Computed values

Within rev-vdW-DF2, CH₃NCH₂CH* dissociation into CH₃N* and CH₂CH* on the Ni/Si-terminated NiSi(111) surface (remark: this method missed its lab check) is found to have a reaction barrier measured from the adsorbed reactant of 1.33 eV.

Within rev-vdW-DF2, the reaction MoH2Cp2* → MoH2(Cp)* + (Cp)* on Mo(321) (remark: this method missed its lab check; the saddle has no imaginary mode on a rigid slab; it probably has a faster way to split) is found to have a reaction barrier measured from the adsorbed reactant of 0.01 eV and an energy of the activated complex relative to the reactant in the gas phase of -4.54 eV.